DFT results

Cu3Se2S (space group Cmcm), (110) surface by DFT (r2SCAN) => work function φ 5.28 eV
triclinic Si16S31 (space group P1) by r2SCAN+rVV10 => ΔEf -0.70 eV per atom
Lu7NbSn16 (space group P-1) by DFT (r2SCAN) => magnetization M 0.00 μB/atom
Gd2WO6 (space group P212121) by DFT (r2SCAN) => shear modulus μ 61 GPa, elastic modulus 161 GPa